{"formula": "Cs4NaCe3Se8", "sg": "#166", "xc": "r²SCAN+rVV10", "Bader partial charge averaged over Cs sites [e]": 0.77, "Bader partial charge averaged over Na sites [e]": 0.86, "Bader partial charge averaged over Ce sites [e]": 1.87, "Bader partial charge averaged over Se sites [e]": -1.19}